r2SCAN gives Fe3Co2 [P4/mmm] an average volume per atom of 11.5 Å³ per atom.
PBEsol predicts that a neutral zinc-on-calcium antisite in Ca2Cu4ZnGe3 [P-4m2] (30-atom cell) has a mean outward displacement of first-shell atoms from the defect site of -0.006 Å and a maximum host-atom displacement of 0.180 Å.